At the DD-r²SCAN level, a vacancy of Zr in ZrSiO4 (I41/amd) (net spin 0 μB at charge 0 and 1 μB at charge -1, in a metastable form at charge -1) (remark: a lower electronic state was found; one charge is never the lowest (negative U); such values missed their lab check) shows an energy released on relaxing charge state 0 from the equilibrium geometry of charge state -1 to its own of 2.47 eV, a S (q = 0, from the q = -1 geometry) of 37, an effective vibrational quantum ħΩ at charge 0 along the generalized coordinate Q between charge states 0 and -1 of 64 meV, an energy released on relaxing charge state -1 from the equilibrium geometry of charge state 0 to its own of 4.15 eV, a S (q = -1, from the q = 0 geometry) of 100 and an effective vibrational quantum ħΩ at charge -1 along the generalized coordinate Q between charge states 0 and -1 of 38 meV.

According to HISS, Co on La's site in hexagonal La2O3 (P-3m1) (net spin 3 μB at charge -1 and 2 μB at charge -2, in a metastable form at charge -2) (remark: it has rearranged away from the named sites; this method missed its lab check) has a (-/2-) charge transition level above the VBM of 4.89 eV and a (-/2-) charge transition level below the CBM of 1.00 eV.

According to DLPNO-CCSD(T)/CBS//B3LYP-D4 plus ωB97M-V/SMD solvation, the Si(NH₂)₂(OH)-NHSiH₃ + H₃PO₄ reaction in water (Si–N bond breaking, silicon nitride cluster model) (3 extra explicit H2O, [etchant] = 1 M, associative pathway) (remark: this method missed its lab check; probably overstates the barrier, as another protonated group would leave first; ωB97M-V's Si-N barriers are far below those from measured etch rates) has a ΔG‡ at 25 °C (maximum rise in G from the reactants or any prior minimum) of 65.7 kJ mol⁻¹ and a base-10 logarithm of the per-bond Eyring rate in s⁻¹ at 25 °C and an etchant concentration of 1 mol L⁻¹ of 1.3.

According to PBE0-D3(BJ)/SMD//B3LYP-D4, the aqueous cleavage of the Ti-O bond of Ti(OH)3-OTi(OH)3 (a cluster model of TiO2) by H3PO4 (2 further explicit waters, etchant at 1 mol/L, an alternative to the lowest path found, a path on which the metal first binds the new group) (remark: this method missed its lab check; the metal has fewer neighbors than in many solids, so may react far more easily than its film; the metal may hold too few waters; ωB97M-V's barriers on metals are below measured ones; forms with a further bridge, which can be much lower, were left out) has a ΔG‡ at 25 °C (maximum rise in G from the reactants or any prior minimum) of 59.6 kJ mol⁻¹.

At the r²SCAN level, a Ga atom (bonded to 4 O; 3.56 Å from the defect) at an O vacancy (charge +2; the missing O was bonded to 1 In and 2 Ga; nearest metals Ga at 1.7 Å, Ga at 2.3 Å, In at 2.5 Å, Ga at 3.0 Å and Ga at 3.2 Å) in a-In-Ga-O (cation ratio In:Ga = 1:5) (remark: such values missed their lab check; a learned potential made the glass; the sign means little, as η is near 1) shows a ⁷¹Ga quadrupolar coupling constant C_Q of 7.1 MHz and a quadrupolar asymmetry parameter η_Q of 0.91.

At the r²SCAN on HSE06 geometries level, a tungsten atom occupying a gallium lattice site (W(Ga)) in wurtzite GaN (charge +1, spin 1, about C3v symmetry, nucleus: W with 4 N at 1.98 to 2.03 Å, part of the defect and with the most spin) shows a site spin magnetisation (Voronoi-cell integration) of 1.410 electrons.

According to HSE, a copper atom occupying a silicon lattice site (Cu(Si)) in sinoite (Si₂N₂O) (spin magnetic moments of 2 and 1 μB in charge states -1 and -2, respectively) (remark: from an extrapolated curve; such barriers missed their lab check, and real ones can be far lower) has a classical barrier to hole trapping by the defect in charge state -2, from configuration-coordinate curves of 1.50 eV.

According to PBE0-D3(BJ) on r²SCAN+rVV10 geometries, the reaction Ge-Ge + CH3OH → Ge-OCH3 + H-Ge of one molecule with one Ge-Ge bond in a-GeSe (at one 2.55 Å bond selected for low transition-state energy, attacked Ge coordinated by 1 Se and 3 Ge, leaving Ge by 3 Se and 1 Ge, its other bonds at 110°, 110° and 127° to the breaking bond) (remark: a learned potential made the glass) has a computed zone-centre energy gap of the cell prior to the molecule's arrival of 1.92 eV, a computed supercell band gap at Γ with the unreacted molecule nearby of 1.80 eV and a computed HOMO–LUMO gap of the product cell at Γ of 1.97 eV.

According to optB88-vdW on rev-vdW-DF2 geometries, an ordered monolayer of the carboxylic acid C13H10O2 (R-COOH → RCOO* + ½ H2, R = biphenyl-4-yl) on bare W(110) substrate (grafting density 3.54 molecules/nm², 1 per simulation cell) (remark: this kind of calculation missed its lab check; such changes were mostly too negative; noisy by about 0.05 eV; a carboxylate has bent over, and binds through its carbon too) has a change in work function after coating (Δφ) of -0.87 eV.

At the PBEsol on r²SCAN+rVV10 geometries level, a short-circuited CoSi₂(001)/Hf₀.₅Zr₀.₅O₂(001)/CoSi₂(001) capacitor with a ferroelectric Pca2_1 film and Si-terminated electrodes (8 cation planes thick, ordered alloy, fluorite-type CoSi2 strained to fit the film, abrupt single-domain model, polarization counted from cubic fluorite, with 1/2 H added for each outermost cation at its top interface, polarized toward the top interface) (remark: the same calculation in HSE06 missed its lab check; the electrode is strained by up to 5.1%) shows a φ_Bn at the interface where P points from the electrode into the film of 1.21 eV, an electron barrier height for polarization directed toward the interface of 0.83 eV, a Φ_p (P pointing away from the interface) of 2.80 eV and a depth of the valence-band maximum below the electrode Fermi level (P toward the interface) of 3.18 eV.

At the rev-vdW-DF2 level, CH₄ on clean Ag(111) (coverage 0.87 × 10¹⁴ cm⁻², molecular state) (remark: the same calculation in r2SCAN+rVV10 missed its lab check) shows an adsorbate binding energy E_b (more negative = stronger binding) of -0.10 eV.

At the GGA-PBEsol level, polar orthorhombic (Pca21) HfO2 with S on 1.56% of the anion sites (stress-free, Hf32O63S cell, single domain, axis 1 the long one and 3 along the polarization as counted from fluorite) (remark: not checked against measurements) shows a C11 of 387 GPa, a C22 of 385 GPa, a C33 of 372 GPa, a C23 of 129 GPa, a C13 of 115 GPa and a C12 of 155 GPa.

At the rev-vdW-DF2 on r²SCAN+rVV10 geometries level, the reaction Zr-O + NH3 → Zr-NH2 + H-O of one molecule with one Zr-O bond in a-Zr₂Al₂O₇ (site-averaged over 3 representative bonds) (remark: the same calculation in r2SCAN+rVV10 missed its lab check on reaction energies; a learned potential made the glass; the search is unsure in glasses with a metal; at some sites the attacked bond doesn't fully break; at some sites it includes a lasting rearrangement of the glass) shows an overall reaction energy from the free gas molecule and guest-free glass to the product (negative if downhill) of 2.53 eV.

At the rev-vdW-DF2 level, the band of the O-H stretch of hydrogen-bonded OH bonded to Ga and In (one mode per cell) at the reacting site after the step O-H* + AlMe3 → O-AlMe2* + CH4 on amorphous InGaZnO₄ slab bearing 6.9 OH per square nanometer of surface (supercell cross-section 1.2 nm²) (remark: not checked against measurements; one small patch, and a learned potential made the glass; the product may have lower forms) shows a per-cell infrared absorption intensity for light polarized normal to the surface of 13 km/mol.

At the r²SCAN+rVV10//rev-vdW-DF2 level, the reaction SiH3CH3* → SiH2CH3* + H* on Co/Si-terminated CoSi(100) precovered with 8.5 Cl per nm² (1.17 nm² cell) (remark: the same calculation in rev-vdW-DF2 missed its lab check on clean surfaces' barriers; the surface itself rearranges; the layer rearranges into a higher form than its reference, and a lower one may exist; the energy of spin polarization is rev-vdW-DF2's; the slab's lower magnetic state isn't used) shows a reverse activation energy relative to the separately adsorbed products of 0.84 eV.

According to r²SCAN+rVV10, a tetragonal P4mm PbTiO₃(001) slab between two Ru-terminated RuAl(001) contacts held at the same potential (16 cation planes thick, ending in TiO2 below and PbO above, CsCl-type RuAl strained to fit the film, abrupt single-domain model, polarized toward the top interface, at the interface that the polarization points away from) (remark: not checked against measurements; the electrode is strained by up to 8.0%) has an O(film)–Ru(electrode) contacts per unit interface area of 13.3 per nm², a minimum distance between O in the film and Ru in the electrode of 2.02 Å, a mean interfacial bond length between film O and electrode Ru of 2.02 Å, a Ti(film)–Ru(electrode) contacts per unit interface area of 26.6 per nm², a minimum distance between Ti in the film and Ru in the electrode of 3.05 Å and a mean interfacial bond length between film Ti and electrode Ru of 3.05 Å.

According to rev-vdW-DF2, an ordered monolayer of the carboxylic acid C13H10O2 (R-COOH → RCOO* + H*, R = biphenyl-4-yl, H* on a surface anion) on bare rutile TiO2(110) (2.61 molecules per nm², 1 per cell) (remark: this kind of calculation missed its lab check; sensitive to the slab's thickness) has a d_SAM (top uncoated-surface atom to top adsorbate atom, excl. H) of 6.5 Å.

At the HSE06 on r²SCAN geometries level, a Zn atom (bonded to 4 O and 1 H; to 4 O without the defect; 2.05 Å from the defect) at interstitial H (charge -1; as H on metal; nearest metals Zn at 1.7 Å, Ga at 2.0 Å, Zn at 2.0 Å, Ga at 3.1 Å and Zn at 3.2 Å) in amorphous indium gallium zinc oxide with an atomic ratio of In:Ga:Zn = 2:1:2 (remark: such values missed their lab check; a learned potential made the glass; usually not the lowest form at this charge) shows a ⁶⁷Zn quadrupolar coupling constant C_Q of 19.3 MHz.

At the r²SCAN+rVV10 level, the etch step (*Ge)2Ge(OH)2 + H2O(g) + NH3(g) → (*Ge)Ge(OH)3 + *GeH + NH3(g) (H2O breaking the Ge-Ge back bond, with NH3 as the proton's relay; once the site has reacted with 1 H2O) on Ge(111), with one H on each top Ge atom (1.25 nm² cell) shows an interatomic distance between the newly bonded Ge and O atoms in the product of 1.79 Å and an interatomic distance between the newly bonded Ge and H atoms in the product of 1.53 Å.

According to DD-r²SCAN, a magnesium atom occupying an aluminum lattice site (Mg(Al)) in wurtzite AlN (spin magnetic moments of 1 and 0 μB in charge states 0 and -1, respectively) (remark: from an extrapolated curve; such barriers missed their lab check, and real ones can be far lower) has a classical barrier to hole trapping by the defect in charge state -1, from configuration-coordinate curves of 0.11 eV.

According to HSE, a pair made of the hydrogen interstitial and a nitrogen atom occupying an oxygen lattice site (Hᵢ–N(O)) in alpha-quartz GeO₂ (P3₁21, trigonal) (most favourable atomic arrangement for each defect charge) (remark: not checked against measurements) has a relaxation volume at charge +1, Fermi level at the top of the valence band of 1.2 Å³ and a relaxation volume for q = +1, E_F at the CBM of 10.2 Å³.

At the harmonic transition-state theory on optB88-vdW//rev-vdW-DF2 level, the reaction H2* → 2 H* on Si-terminated PtSi(011) (axes b < a < c) precovered with 12.7 Pt per nm² (cell cross-section 1.58 nm^2) (remark: the same calculation in rev-vdW-DF2 missed its lab check on clean surfaces' barriers; the surface itself rearranges; the layer rearranges into a lower form than its reference; it may split as it lands; the layer has a lower arrangement that the search missed; counts from the reactant's rearranged layer; the layer is metastable) shows a log10 k_fwd (s⁻¹) at 200 °C of 12.8, a log10 k_fwd (s⁻¹) at 300 °C of 12.9 and a log10 k_fwd (s⁻¹) at 400 °C of 12.9.

According to LDA, AlN, layered hexagonal, buckling suppressed by constraint, cation-site dopants Mg (12.5%) and Ge (12.5%) (cell and ions relaxed to zero stress, single Al₃₆Mg₆Ge₆N₄₈ SQS cell) (remark: not checked against measurements) has a unit-cell edge length a of 3.307 Å and a lattice constant c of 4.171 Å.

According to optB88-vdW//rev-vdW-DF2, the reaction Ni(CH2CHCH2)2* → Ni(CH2CHCH2)(CH2CCH2)* + H* on Ni-terminated δ-Ni2Si(100) (axes b < a < c) precovered with 2.9 CH2CHCH2 per nm² (1.05 nm² cell) (remark: the same calculation in rev-vdW-DF2 missed its lab check on clean surfaces' barriers; the layer rearranges into a higher form than its reference, and a lower one may exist; it binds differently on the clean surface) has a transition-state energy relative to that on the clean surface, both referenced to the gas phase of 2.35 eV.

According to GGA-PBEsol, Si_Al at the CSL interface between NiAl(110) and wurtzite AlN(0001̄) with N termination of the AlN (one solute atom per 0.93 nm², with AlN strained 3.7% and -2.7% to fit a 8:11 surface-cell match at 12.4° rotation) (remark: not checked against measurements; an idealized interface, with no sites tried inside the AlN) has a solute segregation energy to the energetically preferred site from a substitutional site in bulk NiAl (negative if bound) of -0.30 eV.

At the rev-vdW-DF2 level, Hf(HF)(NH)F2 adsorbed on Hf/N-terminated HfN(100) (remark: this method missed its lab check; some starts fell apart, so it may be short-lived) shows a ΔE_f [Hf(s), HF(g), NH₃(g), H₂(g) reference] of -6.16 eV.

According to PBEsol on r²SCAN geometries, amorphous Ti₃₇Al₂₇C₃₆ with one added La atom (relaxed from the largest voids, site-averaged) (remark: not checked against measurements; a learned potential made the glass) has an incorporation energy with respect to bulk La of 0.20 eV.

At the PBEsol ΔSCF on r²SCAN geometries level, an O atom (bonded to 2 Zr at 1.98 to 2.39 Å and 1 Ti at 1.99 Å; 2.7 Å from the defect's centre; 2.1 Å into the monoclinic ZrO2(010) from the electrode's outer plane) at Cl on N's site (in the electrode's outer plane) in a stack of monoclinic ZrO2(010) between TiN(001) electrodes with 5.5 more O per nm² (remark: atoms' shifts narrowly missed their lab check; one small model of the interface) shows an O 1s chemical shift relative to the same atom in the absence of the defect of -0.21 eV, an O 1s initial-state shift referenced to the same atom without the defect of -0.20 eV and a ΔE_B^final(O 1s), screening term only, vs. the same atom without the defect of -0.01 eV.

At the r²SCAN+rVV10 level, initially bare Au(100), after adsorbing 17.8 H per nm² (1.34 nm² cell) (remark: a rebuilt layer, which a real surface needn't reach; this method missed its lab check on level shifts) shows a Φ of 4.93 eV and a Δφ vs. the unmodified surface of -0.19 eV.

At the r²SCAN level, Ni substituting for Sc at the coincidence interface of Al3Sc(111) with Ti(0001) (substituting for Sc 1.3 Å from the interface plane, one solute atom per 0.87 nm², matched at 1:4 surface cells, rotated by 0°, Ti strained by -1.6% and -1.6%) (remark: not checked against measurements; an idealized interface, with no sites tried inside the Ti) shows an energy change on moving the solute from a substitutional site in bulk Al₃Sc to the segregation site of -1.07 eV.

According to ωB97X-D3(BJ), the gas-phase ligand exchange WH2Cl3 + AlH3 → WH3Cl2 + AlH2Cl (remark: a structure keeps a stray imaginary mode) has a bond length r(W–Cl) (reactant 1, reacting bond) of 2.26 Å, a MBO of the reacting W–Cl bond in reactant 1 of 1.14 and a W Hirshfeld charge (first reactant) of 0.44 e.

According to r²SCAN+rVV10, an As dangling bond (backed by one Al, one Ga and one In) near the interface of Al₂O₃ on As-terminated In₀.₅Ga₀.₅As(001) (1.1 Å into the In0.5Ga0.5As from interface 1, the upper As-terminated (001) face of In0.5Ga0.5As against Al2O3, total charge 0, reaction: among the atoms of As-H + HF, a step that breaks As-H, Al-O and F-H and forms As-As, O-Al, O-Al, Al-O, Al-O and H-H) (remark: one path at one site in one model; a more direct path may be much lower; an end point may not be fully relaxed; may include a change elsewhere in the stack; not checked against measurements) has an energy at the top of the reaction barrier, taking the isolated uncharged passivated site plus HF in vacuum as zero of 0.05 eV.